MnCoGe (space group P63/mmc), +2% biaxial strain in the (0001) plane, other dimensions held; PET-OMat-S (machine-learned potential); energy relative to the unstrained cell: 11.87 meV/atom; mean in-plane stress, positive in tension: 7.291 GPa